Simulation summary

DFT-r2SCAN gives an In atom (with a share of the trapped electrons; neighbours O at 2.13, 2.16, 2.20 and 2.32 Å; nearest metal Ga at 3.11 Å; 1.41 Å from the defect) at an O vacancy (charge 0; the missing O was bonded to 3 In and 1 Zn; nearest metals In at 1.4 Å, In at 2.0 Å, In at 2.7 Å, Zn at 2.7 Å and Ga at 3.1 Å) in amorphous InGaZnO4 (cooled at 3 K/ps) (remark: not checked against measurements; a learned potential made the glass; it may ionize in a larger cell; with the core hole its sign may differ) an initial-state chemical shift of the In 1s binding energy from its mean in the defect-free film of 0.10 eV and an initial-state indium 1s core-electron binding energy minus that of the same atom without the defect of 0.37 eV.